Calculated properties

B2FeMo2 (space group P4/mbm, No. 127), +0.8% (110) biaxial strain
functional: r²SCAN
reflectance at 589 nm: 56.60 %
refractive index at 589 nm: 3.329
extinction coefficient at 589 nm: 3.456
refractive index at 193 nm: 1.976
extinction coefficient at 193 nm: 2.583

Pt3W (space group P63/mmc, No. 194)
functional: PBEsol
reflectance at 589 nm: 57.57 %
refractive index at 589 nm: 4.316
extinction coefficient at 589 nm: 3.525
refractive index at 193 nm: 1.439
extinction coefficient at 193 nm: 2.140

Al4Ir3Rh (space group P2/m, No. 10)
functional: r²SCAN
reflectance at 589 nm: 53.53 %
refractive index at 589 nm: 2.743
extinction coefficient at 589 nm: 3.099
refractive index at 193 nm: 2.122
extinction coefficient at 193 nm: 1.701

Al2LaO6Sc (space group P-3m1, No. 164), uniaxial [11-20] strain of +1%
functional: G0W0+BSE
reflectance at 589 nm: 11.94 %
refractive index at 589 nm: 2.056

body-centered tetragonal In
functional: PBEsol
reflectance at 589 nm: 88.70 %
refractive index at 589 nm: 1.167
extinction coefficient at 589 nm: 6.050
refractive index at 193 nm: 0.113
extinction coefficient at 193 nm: 1.793
measured: refractive index = 1.02 (at 500 nm)

MgTe (space group Fm-3m, No. 225), uniaxial [001] strain of -0.5%
functional: HSE06+BSE
reflectance at 589 nm: 29.88 %
refractive index at 589 nm: 3.412

MoV2C (space group Cmcm)
functional: PBEsol
reflectance at 589 nm: 54.48 %
refractive index at 589 nm: 3.693
extinction coefficient at 589 nm: 3.229
refractive index at 193 nm: 1.631
extinction coefficient at 193 nm: 2.449

MoSi2Zr2 (space group P4/mbm, No. 127), [110]–[001] shear strain: +5.4%
functional: BEEF-vdW
reflectance at 589 nm: 54.94 %
refractive index at 589 nm: 3.663
extinction coefficient at 589 nm: 3.283
refractive index at 193 nm: 2.200
extinction coefficient at 193 nm: 2.540

MnNi7 (space group P-6m2, No. 187)
functional: r²SCAN
reflectance at 589 nm: 64.37 %
refractive index at 589 nm: 2.309
extinction coefficient at 589 nm: 3.870
refractive index at 193 nm: 0.854
extinction coefficient at 193 nm: 1.919

NaO7S2Ta (space group Cmcm, No. 63)
functional: r2SCAN+D3(BJ)
reflectance at 589 nm: 11.02 %
refractive index at 589 nm: 1.994
extinction coefficient at 589 nm: 0.000
refractive index at 193 nm: 1.791
extinction coefficient at 193 nm: 0.992

Ca2GaIrO6 (space group C2/m, No. 12)
functional: r²SCAN
reflectance at 589 nm: 25.54 %
refractive index at 589 nm: 2.422
extinction coefficient at 589 nm: 1.141
refractive index at 193 nm: 1.982
extinction coefficient at 193 nm: 1.004

Al3TaTi2 (space group Cmmm, No. 65), uniaxial [100] strain of -3.6%
functional: LDA
reflectance at 589 nm: 52.01 %
refractive index at 589 nm: 3.196
extinction coefficient at 589 nm: 3.005
refractive index at 193 nm: 1.726
extinction coefficient at 193 nm: 2.907

high-pressure clinoenstatite (MgO3Si) (space group C2/c, No. 15), +1% (100) biaxial strain
functional: HSE06+BSE
reflectance at 589 nm: 7.541 %
refractive index at 589 nm: 1.757
measured: unstrained MgO3Si (enstatite): refractive index = 1.66 (at 589 nm, single listed value)

As2Cu2Pb (space group I-42d, No. 122)
functional: PBEsol
reflectance at 589 nm: 47.25 %
refractive index at 589 nm: 2.754
extinction coefficient at 589 nm: 2.606
refractive index at 193 nm: 1.090
extinction coefficient at 193 nm: 2.127

Cu2MgPd3 (space group P-3m1, No. 164)
functional: r2SCAN-L
reflectance at 589 nm: 63.24 %
refractive index at 589 nm: 2.224
extinction coefficient at 589 nm: 3.716
refractive index at 193 nm: 0.968
extinction coefficient at 193 nm: 1.317

Al4AsGaN4 (space group I-4m2, No. 119), [001] axis strained by +3%, remaining dimensions unchanged
functional: MVS
remark: doubtful
reflectance at 589 nm: 5.999 %
refractive index at 589 nm: 1.617
extinction coefficient at 589 nm: 0.180